Relaxed structures from a DFT study of MeOH adsorbed on α-cristobalite SiO2(101) with 4.9 Cl per nm²

They can include metastable forms and reference structures, such as a clean host or a free molecule. Learned potentials proposed many of the starting structures, and made any amorphous part.

A slab (CCl8H12O57Si32), relaxed in r2SCAN+rVV10 with the first 40 atoms held:
110
Lattice="12.8567 0 0 -2.0524 12.6918 0 0 0 26" pbc="T T F"
H 7.08 2.814 5
H 3.353 5.987 5
H -0.375 9.16 5
H 8.755 12.333 5
H 1.73 0.184 5.474
H 10.859 3.357 5.474
H 7.132 6.53 5.474
H 3.405 9.703 5.474
O 5.86 1.102 6.332
O 2.133 4.275 6.332
O 11.262 7.448 6.332
O 7.535 10.621 6.332
Si 6.589 2.542 6.355
Si 2.862 5.715 6.355
Si -0.866 8.888 6.355
Si 8.264 12.061 6.355
Si 2.254 0.294 6.843
O 9.267 0.518 6.773
Si 11.383 3.467 6.843
O 5.539 3.691 6.773
Si 7.656 6.64 6.843
O 1.812 6.864 6.773
Si 3.929 9.813 6.843
O 10.941 10.037 6.773
O 0 2.816 6.898
O 9.129 5.989 6.898
O 5.402 9.162 6.898
O 1.675 12.335 6.898
Si 5.232 0.017 7.345
O 2.383 1.84 7.29
Si 1.505 3.19 7.345
O 11.512 5.013 7.29
Si 10.634 6.363 7.345
O 7.785 8.186 7.29
Si 6.907 9.536 7.345
O 4.058 11.358 7.29
O 7.806 2.577 7.414
O 4.078 5.75 7.414
O 0.351 8.923 7.414
O 9.48 12.096 7.414
Si 9.104 1.718 7.842
Si 5.375 4.891 7.842
Si 1.649 8.064 7.841
Si 10.778 11.238 7.846
O 10.407 2.674 7.867
O 6.679 5.847 7.866
O 2.952 9.021 7.866
O -0.773 12.192 7.864
O 5.272 0.646 8.835
O 1.539 3.825 8.834
O 10.66 6.992 8.834
O 6.941 10.166 8.832
O 8.906 1.11 9.325
O 5.176 4.282 9.321
O 1.452 7.453 9.319
O 10.581 10.647 9.332
O 0.382 2.051 10.338
Si 1.061 3.516 10.345
Si 10.177 6.713 10.348
Si 6.471 9.878 10.347
Si 4.805 0.367 10.353
O 9.464 5.263 10.375
O 5.739 8.44 10.376
O 2.064 11.602 10.395
O -0.1 10.145 10.749
O 11.077 0.628 10.765
Si 9.598 1.26 10.777
O 3.747 1.493 10.812
O 7.327 3.771 10.772
Si 5.852 4.428 10.781
O -0.004 4.633 10.821
O 3.607 6.939 10.77
Si 2.126 7.585 10.781
O 9.12 7.837 10.807
Si -1.593 10.763 10.794
O 5.418 11.018 10.801
O 9.718 2.808 11.209
O 6 5.979 11.202
O 2.269 9.134 11.213
Si 12.557 0.958 11.316
Si 8.807 4.13 11.309
O 11.447 6.763 11.344
Si 5.087 7.3 11.306
O 7.731 9.944 11.347
Si 1.376 10.469 11.309
O -1.473 12.304 11.263
O 6.072 0.45 11.355
O 2.319 3.594 11.356
O 8.675 0.462 11.839
Si 3.593 2.733 11.839
O 4.916 3.652 11.836
Si -0.145 5.89 11.831
O 1.19 6.792 11.821
Si 8.999 9.08 11.848
O 10.377 9.907 11.821
Si 5.281 12.258 11.823
Cl 12.529 1.738 13.182
Cl 8.72 4.744 13.234
Cl 4.999 7.924 13.229
Cl 1.284 11.085 13.236
O 8.786 11.676 13.443
H 7.905 12.064 13.421
Cl 3.324 2.078 13.727
Cl -0.436 5.282 13.732
Cl 8.702 8.36 13.71
Cl 5.022 11.61 13.721
H 10.221 11.184 14.785
C 9.223 11.62 14.796
H 9.28 12.616 15.243
H 8.571 10.984 15.403

A slab (CCl8H12O57Si32), relaxed in r2SCAN+rVV10 with the first 40 atoms held:
110
Lattice="12.8567 0 0 -2.0524 12.6918 0 0 0 26" pbc="T T F"
H 7.08 2.814 5
H 3.353 5.987 5
H -0.375 9.16 5
H 8.755 12.333 5
H 1.73 0.184 5.474
H 10.859 3.357 5.474
H 7.132 6.53 5.474
H 3.405 9.703 5.474
O 5.86 1.102 6.332
O 2.133 4.275 6.332
O 11.262 7.448 6.332
O 7.535 10.621 6.332
Si 6.589 2.542 6.355
Si 2.862 5.715 6.355
Si -0.866 8.888 6.355
Si 8.264 12.061 6.355
Si 2.254 0.294 6.843
O 9.267 0.518 6.773
Si 11.383 3.467 6.843
O 5.539 3.691 6.773
Si 7.656 6.64 6.843
O 1.812 6.864 6.773
Si 3.929 9.813 6.843
O 10.941 10.037 6.773
O 0 2.816 6.898
O 9.129 5.989 6.898
O 5.402 9.162 6.898
O 1.675 12.335 6.898
Si 5.232 0.017 7.345
O 2.383 1.84 7.29
Si 1.505 3.19 7.345
O 11.512 5.013 7.29
Si 10.634 6.363 7.345
O 7.785 8.186 7.29
Si 6.907 9.536 7.345
O 4.058 11.358 7.29
O 7.806 2.577 7.414
O 4.078 5.75 7.414
O 0.351 8.923 7.414
O 9.48 12.096 7.414
Si 9.104 1.718 7.842
Si 5.376 4.891 7.842
Si 1.649 8.064 7.841
Si 10.778 11.238 7.846
O 10.407 2.674 7.867
O 6.679 5.847 7.866
O 2.952 9.02 7.866
O -0.773 12.192 7.864
O 5.272 0.647 8.835
O 1.539 3.825 8.834
O 10.66 6.992 8.834
O 6.941 10.166 8.832
O 8.906 1.11 9.325
O 5.176 4.282 9.321
O 1.451 7.453 9.319
O 10.581 10.647 9.332
O 0.38 2.054 10.341
Si 1.06 3.518 10.345
Si 10.176 6.715 10.349
Si 6.47 9.878 10.347
Si 4.803 0.368 10.352
O 9.463 5.265 10.377
O 5.738 8.441 10.376
O 2.061 11.604 10.395
O -0.101 10.145 10.75
O 11.076 0.628 10.766
Si 9.598 1.261 10.777
O 3.746 1.495 10.81
O 7.327 3.771 10.772
Si 5.852 4.428 10.782
O -0.004 4.636 10.82
O 3.606 6.94 10.771
Si 2.126 7.587 10.781
O 9.12 7.84 10.807
Si -1.594 10.764 10.794
O 5.417 11.019 10.8
O 9.717 2.809 11.209
O 6 5.98 11.201
O 2.269 9.136 11.211
Si 12.557 0.959 11.317
Si 8.806 4.131 11.309
O 11.446 6.766 11.345
Si 5.086 7.3 11.306
O 7.729 9.945 11.347
Si 1.375 10.47 11.309
O -1.473 12.306 11.261
O 6.07 0.451 11.355
O 2.318 3.595 11.357
O 8.674 0.462 11.838
Si 3.592 2.735 11.839
O 4.915 3.653 11.836
Si -0.146 5.892 11.831
O 1.189 6.795 11.822
Si 8.997 9.082 11.85
O 10.375 9.91 11.822
Si 5.279 12.258 11.822
Cl 12.527 1.733 13.186
Cl 8.719 4.743 13.235
Cl 4.998 7.925 13.229
Cl 1.284 11.086 13.236
O 8.77 11.671 13.443
H 7.893 12.065 13.388
Cl 3.323 2.079 13.726
Cl -0.436 5.282 13.731
Cl 8.701 8.362 13.711
Cl 5.021 11.61 13.72
H 10.151 11.182 14.841
C 9.159 11.629 14.811
H 9.211 12.631 15.246
H 8.478 11.01 15.403

A slab (CCl8H12O57Si32), relaxed in r2SCAN+rVV10 with the first 40 atoms held:
110
Lattice="12.8567 0 0 -2.0524 12.6918 0 0 0 26" pbc="T T F"
H 7.08 2.814 5
H 3.353 5.987 5
H -0.375 9.16 5
H 8.755 12.333 5
H 1.73 0.184 5.474
H 10.859 3.357 5.474
H 7.132 6.53 5.474
H 3.405 9.703 5.474
O 5.86 1.102 6.332
O 2.133 4.275 6.332
O 11.262 7.448 6.332
O 7.535 10.621 6.332
Si 6.589 2.542 6.355
Si 2.862 5.715 6.355
Si -0.866 8.888 6.355
Si 8.264 12.061 6.355
Si 2.254 0.294 6.843
O 9.267 0.518 6.773
Si 11.383 3.467 6.843
O 5.539 3.691 6.773
Si 7.656 6.64 6.843
O 1.812 6.864 6.773
Si 3.929 9.813 6.843
O 10.941 10.037 6.773
O 0 2.816 6.898
O 9.129 5.989 6.898
O 5.402 9.162 6.898
O 1.675 12.335 6.898
Si 5.232 0.017 7.345
O 2.383 1.84 7.29
Si 1.505 3.19 7.345
O 11.512 5.013 7.29
Si 10.634 6.363 7.345
O 7.785 8.186 7.29
Si 6.907 9.536 7.345
O 4.058 11.358 7.29
O 7.806 2.577 7.414
O 4.078 5.75 7.414
O 0.351 8.923 7.414
O 9.48 12.096 7.414
Si 9.104 1.718 7.842
Si 5.376 4.891 7.842
Si 1.649 8.064 7.841
Si 10.778 11.238 7.846
O 10.407 2.674 7.867
O 6.679 5.847 7.866
O 2.952 9.021 7.866
O -0.773 12.192 7.865
O 5.272 0.646 8.836
O 1.539 3.826 8.833
O 10.661 6.992 8.834
O 6.941 10.166 8.833
O 8.906 1.109 9.324
O 5.176 4.282 9.321
O 1.451 7.453 9.319
O 10.581 10.647 9.332
O 0.384 2.051 10.336
Si 1.062 3.516 10.344
Si 10.177 6.713 10.348
Si 6.471 9.878 10.347
Si 4.804 0.367 10.353
O 9.463 5.265 10.376
O 5.74 8.44 10.377
O 2.062 11.602 10.396
O -0.101 10.145 10.748
O 11.077 0.628 10.761
Si 9.598 1.26 10.777
O 3.747 1.493 10.812
O 7.327 3.771 10.771
Si 5.852 4.428 10.781
O -0.004 4.632 10.822
O 3.607 6.94 10.77
Si 2.126 7.585 10.781
O 9.121 7.839 10.805
Si -1.594 10.764 10.794
O 5.419 11.018 10.801
O 9.719 2.809 11.207
O 6 5.979 11.202
O 2.268 9.134 11.214
Si 12.557 0.959 11.313
Si 8.807 4.13 11.308
O 11.447 6.763 11.345
Si 5.087 7.3 11.306
O 7.73 9.944 11.348
Si 1.374 10.469 11.309
O -1.474 12.304 11.264
O 6.071 0.449 11.356
O 2.319 3.594 11.355
O 8.675 0.463 11.838
Si 3.593 2.733 11.839
O 4.916 3.651 11.836
Si -0.145 5.89 11.831
O 1.19 6.791 11.821
Si 8.998 9.08 11.848
O 10.376 9.908 11.823
Si 5.282 12.258 11.822
Cl 12.527 1.741 13.179
Cl 8.72 4.742 13.234
Cl 4.998 7.924 13.229
Cl 1.281 11.085 13.236
O 8.794 11.666 13.451
H 7.906 12.037 13.484
Cl 3.323 2.079 13.727
Cl -0.436 5.283 13.732
Cl 8.702 8.355 13.709
Cl 5.023 11.61 13.721
H 10.304 11.175 14.708
C 9.301 11.592 14.779
H 9.365 12.582 15.24
H 8.692 10.935 15.406

A slab (CCl8H12O57Si32), relaxed in r2SCAN+rVV10 with the first 40 atoms held:
110
Lattice="12.8567 0 0 -2.0524 12.6918 0 0 0 26" pbc="T T F"
H 7.08 2.814 5
H 3.353 5.987 5
H -0.375 9.16 5
H 8.755 12.333 5
H 1.73 0.184 5.474
H 10.859 3.357 5.474
H 7.132 6.53 5.474
H 3.405 9.703 5.474
O 5.86 1.102 6.332
O 2.133 4.275 6.332
O 11.262 7.448 6.332
O 7.535 10.621 6.332
Si 6.589 2.542 6.355
Si 2.862 5.715 6.355
Si -0.866 8.888 6.355
Si 8.264 12.061 6.355
Si 2.254 0.294 6.843
O 9.267 0.518 6.773
Si 11.383 3.467 6.843
O 5.539 3.691 6.773
Si 7.656 6.64 6.843
O 1.812 6.864 6.773
Si 3.929 9.813 6.843
O 10.941 10.037 6.773
O 0 2.816 6.898
O 9.129 5.989 6.898
O 5.402 9.162 6.898
O 1.675 12.335 6.898
Si 5.232 0.017 7.345
O 2.383 1.84 7.29
Si 1.505 3.19 7.345
O 11.512 5.013 7.29
Si 10.634 6.363 7.345
O 7.785 8.186 7.29
Si 6.907 9.536 7.345
O 4.058 11.358 7.29
O 7.806 2.577 7.414
O 4.078 5.75 7.414
O 0.351 8.923 7.414
O 9.48 12.096 7.414
Si 9.104 1.718 7.842
Si 5.376 4.892 7.842
Si 1.649 8.065 7.843
Si 10.777 11.237 7.843
O 10.408 2.674 7.866
O 6.68 5.847 7.865
O 2.952 9.02 7.865
O -0.776 12.194 7.865
O 5.264 0.649 8.833
O 1.539 3.82 8.835
O 10.672 6.987 8.834
O 6.937 10.166 8.835
O 8.911 1.109 9.321
O 5.178 4.289 9.323
O 1.453 7.46 9.324
O 10.577 10.636 9.325
Si 4.773 0.4 10.349
Si 1.044 3.575 10.349
O 0.307 2.139 10.396
O 9.429 5.331 10.422
Si 10.172 6.762 10.352
O 5.698 8.491 10.397
Si 6.45 9.92 10.354
O 1.987 11.655 10.399
O 11.04 0.619 10.813
Si 9.567 1.289 10.787
O 3.731 1.557 10.774
O 7.321 3.795 10.791
Si 5.848 4.458 10.785
O 0.004 4.731 10.777
O 3.592 6.963 10.799
Si 2.12 7.626 10.788
O 9.148 7.935 10.755
O -0.132 10.14 10.78
Si -1.61 10.791 10.787
O 5.423 11.088 10.786
O 9.736 2.851 11.159
O 5.998 6.016 11.182
O 2.27 9.184 11.185
O -1.46 12.354 11.183
Si 12.532 0.975 11.305
Si 8.804 4.155 11.321
Si 5.077 7.33 11.32
Si 1.349 10.498 11.315
O 6.022 0.471 11.364
O 2.293 3.637 11.369
O 11.429 6.821 11.365
O 7.696 9.971 11.371
O 8.604 0.565 11.85
Si 3.579 2.775 11.828
O 4.895 3.702 11.841
Si -0.153 5.951 11.829
O 1.17 6.87 11.845
Si 8.982 9.128 11.847
Si 5.254 12.304 11.838
O 10.313 10.036 11.852
Cl 1.261 11.089 13.248
Cl 12.479 1.578 13.25
Cl 8.727 4.691 13.269
Cl 5.009 7.922 13.253
Cl 3.306 2.084 13.703
Cl -0.433 5.257 13.702
Cl 8.731 8.306 13.671
Cl 4.939 11.625 13.709
H 9.024 12.294 13.729
O 8.448 11.527 13.818
C 8.158 11.374 15.202
H 7.468 10.537 15.29
H 7.676 12.266 15.615
H 9.057 11.146 15.783
